Computed values

[DFT (PBEsol)] ordered CuTa0.25Nb0.75O3 [C2, no. 5]: calculated bandgap = 1.2 eV
[PET-OMat-S (machine-learned potential)] YPd2Al3 [P6/mmm]: stiffness matrix element C44 = 60.72 GPa, ν_VRH = 0.279, longitudinal wave speed cL in a polycrystal = 5.643 km/s, transverse elastic wave velocity in the polycrystal = 3.122 km/s, Debye temperature (elastic) = 397.2 K